First-principles data

HSE06 predicts that Au2CdGeSe2Te2 [C2] has a computed minimum direct band gap of 0.847 eV. B3LYP gives ZrSi2C3 [Imm2] (remark: doubtful) a computed minimum direct band gap of 1.668 eV. optB88-vdW gives Cd4Hg4S7Se [P3m1] (remark: doubtful: the gap is so narrow that the bands may be crossed or inverted) a computed minimum direct band gap of 0.110 eV. TASK predicts that tetragonal AgAlSe4Si [I-4] has a computed minimum direct band gap of 3.631 eV.